DFT results

C_Si near the interface of SiO₂ on polar 4H-SiC faces, structure model 3, 1.6 Å into the 4H-SiC from interface 2, the C face, (000-1), of 4H-SiC against SiO2, at a site bonded to 4 C / r2SCAN meta-GGA (remark: one site in one model; includes a wider rearrangement of the stack; the same calculation in HSE06 missed its lab check) / effective U for charge state -1: -0.52 eV
a Si vacancy near the interface of Al2O3 on 4H-SiC(0001), 4.0 Å into the 4H-SiC from interface 2, the C face, (000-1), of 4H-SiC against Al2O3, at a site bonded to 4 C / HSE06 hybrid DFT (remark: one site in one model; the defect moves or rebonds away from this site; includes a wider rearrangement of the stack; involves a charge that breaks a bond of the interface's own; a broken-symmetry spin state; this method missed its lab check) / effective U for charge state 0: 0.52 eV